Simulation summary

Formula	Space group	System	Theory	Remark	Result
rock salt InSe	-	-	DFT-r2SCAN	-	density of states within about 0.4 eV of the Fermi level 0.448 states/eV per atom
Al2C4Nb3Ti3	P-3m1, No. 164	Sc on the Nb site (3-fold site), 11.1% Sc-doped	DFT-PBE	-	density of states within about 0.4 eV of the Fermi level 0.352 states/eV per atom
Mo3S6TaTe2	P-6m2, No. 187	-	PBE+D3(BJ)	-	density of states within about 0.4 eV of the Fermi level 0.231 states/eV per atom
LaSi4Ti3	Pm, No. 6	Sb on the Si site (site 3 of 4), 25% Sb-doped	MS2	-	density of states within about 0.4 eV of the Fermi level 0.604 states/eV per atom
C2HfN3Zr4	Cm, No. 8	B on the C site (next to 3 Hf and 3 Zr), site fraction 1/6	DFT-PBE	-	density of states within about 0.4 eV of the Fermi level 0.264 states/eV per atom
Ge2SiC	P3m1	neutral Ge-on-Si antisite (next to 4 C), 32-atom cell	DFT-PBE	-	density of states within about 0.4 eV of the Fermi level 0.189 states/eV per atom
FeMoP	Pnma, No. 62	-	DFT-PBE	-	density of states within about 0.4 eV of the Fermi level 0.832 states/eV per atom
MoS2TaTe2	P3m1, No. 156	Bi on the Te site (next to 3 Mo), 12.5% Bi-doped	r2SCAN+rVV10	doubtful	density of states within about 0.4 eV of the Fermi level 0.510 states/eV per atom
ordered TaS0.5Se1.5	P3m1, No. 156	-	DFT (LDA)	doubtful	density of states within about 0.4 eV of the Fermi level 0.649 states/eV per atom
Al2InN2P	P3m1, No. 156	neutral antisite P on the N sublattice (next to 1 Al), 24-atom simulation cell	LAK	-	density of states within about 0.4 eV of the Fermi level 0.040 states/eV per atom
Co3Ru	P63/mmc, No. 194	Fe on the Ru site, site fraction 1/6	DFT-PBEsol	-	density of states within about 0.4 eV of the Fermi level 1.395 states/eV per atom; spin polarisation near the Fermi level 15.55 %; net spin moment of the cell 19.77 μB; largest spin moment on one atom 2.522 μB
HfN6Nb3Ta2	Pm, No. 6	neutral Nb vacancy (site 1 of 3), 24-atom simulation cell	DFT (LDA)	-	density of states within about 0.4 eV of the Fermi level 0.276 states/eV per atom